Calculated properties

C$_6$H$_4$N$_2$O (space group P2$_1$/c), P = 1 GPa by HSE06+D3 (remark: doubtful) → electron band mass 4.31 mₑ
LiZn2AlO4 (space group I-42m) by PBEsol (remark: without LO-TO splitting) → highest-frequency Γ mode without LO–TO splitting 699 cm^-1